Calculated properties

| Crystal | Space group | Case | Theory | Remark | Result |
|---|---|---|---|---|---|
| WIrCo₂ | Cmcm, no. 63 | - | PET-OMat-S (machine-learned potential) | - | Hill shear modulus 147.1 GPa; E_VRH 374.4 GPa; Poisson's ratio (Hill) 0.273; v_L (polycrystal) 5.397 km s⁻¹; transverse acoustic velocity v_T in polycrystalline form 3.018 km s⁻¹; Debye temperature derived from elastic moduli 428.8 K |
| Ga₂Al₂B₃As₇ | R3m, no. 160 | -1.5% (0001) biaxial strain | r2SCAN | - | computed smallest direct gap 0.468 eV |
| Sc₃YN₂ | P6₃/mmc, no. 194 | - | PET-OMat-S (machine-learned potential) | - | elastic tensor component C44 16.70 GPa; Poisson's ratio (Hill) 0.294; v_L (polycrystal) 5.942 km s⁻¹; transverse acoustic velocity v_T in polycrystalline form 3.207 km s⁻¹; Debye temperature derived from elastic moduli 415.0 K |
| FeTeMoO₆ | P2₁2₁2, no. 18 | - | r2SCANh | not the ground state | total magnetic moment per atom 0.44 μB/atom |